{"compound": "silicon-doped AlAs (F-43m) with a dopant concentration of 6.8×10²⁰ atoms/cm³ (3.12% of the arsenic replaced)", "system": "periodic array of neutral dopants, at the undoped r2SCAN lattice, no spin-orbit coupling", "method": "HSE06 on r2SCAN geometries", "remark": "this method missed its lab check", "rigid-band m*_opt of the dopant-free host at matched hole concentration [m_0]": 0.531, "bare plasma energy for the same number of holes in the rigid bands of the undoped host [eV]": 1.33}
{"compound": "InAlP2 (P-4m2) with Te on 6.25% of the P sites (1.4×10²¹ cm⁻³)", "system": "ordered alloy, periodic array of neutral dopants, at the undoped r2SCAN lattice, no spin-orbit coupling", "method": "LAK on r2SCAN geometries", "remark": "the same calculation in HSE06 missed its lab check; the sampled k-points may miss some valleys", "electron optical mass in the jellium-doped pure host at equal carrier density [m_0]": 0.490, "unscreened Drude plasma energy with the dopants replaced by jellium at the same free-electron density [eV]": 1.96}
{"compound": "cubic SrTiO3 (Pm-3m) with W/(W+Ti) = 3.7% (6.2×10²⁰ cm⁻³)", "system": "periodic array of neutral dopants, at the undoped r2SCAN lattice, no spin-orbit coupling", "method": "LAK on r2SCAN geometries", "remark": "the same calculation in HSE06 missed its lab check", "m*_e,opt of the undoped host in the RBA at matched carrier density [m_0]": 0.774, "unscreened plasma frequency ħω_p (rigid-band model of the undoped host, same electron density) [eV]": 1.49}
{"compound": "α-Ga2O3 (R-3c) with F on 2.08% of the O sites (1.3×10²¹ cm⁻³)", "system": "periodic array of neutral dopants, at the undoped r2SCAN lattice, no spin-orbit coupling", "method": "LAK on r2SCAN geometries", "remark": "the same calculation in HSE06 missed its lab check", "m*_e,opt of the undoped host in the RBA at matched carrier density [m_0]": 0.438, "unscreened plasma frequency ħω_p (rigid-band model of the undoped host, same electron density) [eV]": 2.02}
{"compound": "GaP (F-43m) with Zn on 1.56% of the Ga sites (3.9×10²⁰ cm⁻³)", "system": "periodic array of neutral dopants, at the undoped r2SCAN lattice, no spin-orbit coupling", "method": "LAK on r2SCAN geometries", "remark": "the same calculation in HSE06 missed its lab check", "rigid-band m*_opt of the dopant-free host at matched hole concentration [m_0]": 0.473, "bare plasma energy for the same number of holes in the rigid bands of the undoped host [eV]": 1.06}
{"compound": "AlAs (F-43m) with Cd on 6.25% of the Al sites (1.4×10²¹ cm⁻³)", "system": "periodic array of neutral dopants, at the undoped r2SCAN lattice, no spin-orbit coupling", "method": "r2SCAN", "remark": "the same calculation in HSE06 missed its lab check", "rigid-band m*_opt of the dopant-free host at matched hole concentration [m_0]": 0.578, "bare plasma energy for the same number of holes in the rigid bands of the undoped host [eV]": 1.80}
{"compound": "Be-substituted AlAs (F-43m, Al-site dopant fraction 6.25%, dopant concentration 1.4×10²¹ cm⁻³)", "system": "periodic array of neutral dopants, at the undoped r2SCAN lattice, no spin-orbit coupling", "method": "HSE06 on r2SCAN geometries", "remark": "this method missed its lab check", "rigid-band m*_opt of the dopant-free host at matched hole concentration [m_0]": 0.554, "bare plasma energy for the same number of holes in the rigid bands of the undoped host [eV]": 1.84}
{"compound": "Cd-substituted AlP (F-43m, Al-site dopant fraction 6.25%, dopant concentration 1.5×10²¹ cm⁻³)", "system": "periodic array of neutral dopants, at the undoped r2SCAN lattice, no spin-orbit coupling", "method": "LAK on r2SCAN geometries", "remark": "the same calculation in HSE06 missed its lab check", "rigid-band m*_opt of the dopant-free host at matched hole concentration [m_0]": 0.692, "bare plasma energy for the same number of holes in the rigid bands of the undoped host [eV]": 1.74}